At the DFT-HSE06 level, triclinic Ba7SrGe4As8 (space group No. 1) shows an E_onset (α = 10 μm⁻¹) of 1.685 eV, a R at 589 nm of 35.14 %, a n(589 nm) of 3.661, an optical constant k at λ = 589 nm of 0.924, a n(193 nm) of 1.522 and an optical constant k at λ = 193 nm of 1.992.
According to DFT-r2SCAN, the (010) surface of Mg2ZrO4 (space group C2/m) (5.0 Å film) has a γ_surf of 1.77 J/m2.
At the DFT-HSE06 level, trigonal La2Pd6In(10-11) (space group No. 164) (3.9 Å thick film) shows an electronic density of states near the Fermi level (within about 0.2 eV) of 0.460 states/eV per atom.
At the DFT-PBEsol level, a neutral Si interstitial in Sc2FeSiSn (space group C2/m) (30-atom cell) shows an electronic density of states near the Fermi level (within about 0.4 eV) of 0.666 states/eV per atom.
At the DFT-HSE06 level, a Zn_In center in trigonal LaCuIn (space group No. 157) (substituted fraction x = 1/9) shows an electronic density of states near the Fermi level (within about 0.4 eV) of 0.541 states/eV per atom.
According to DFT-r2SCAN, rhombohedral TiMoC(11-20) (space group No. 160) (9.1 Å thick film) has an average nearest-neighbor distance of 2.048 Å, a separation of the film's two opposite outermost atomic planes of 7.731 Å and a minimum interatomic distance of 1.999 Å.
According to r²SCAN+rVV10, tetragonal Cu2CoBr4 (space group No. 121) has a volume of 24.2 Å^3/atom.
According to DFT-HSE06, orthorhombic TlF3(010) (space group No. 62) (10.6 Å thick film) has a VBM depth below vacuum of 11.04 eV.